rev-vdW-DF2 run on CH2C(C)CCHCHC on Ru(0001) finished: d_min(C–Ru), adsorbate C to surface Ru = 1.97 Å, longest carbon-carbon bond length in the adsorbate = 1.50 Å